Q: What does GFN1-xTB (tight binding) give for Ge7Si5 (space group P3m1)?
A: The bulk modulus B is 75 GPa.

Q: What does r²SCAN give for trigonal Si6Sn3Ge2C (space group P3)?
A: The bulk modulus B is 82 GPa.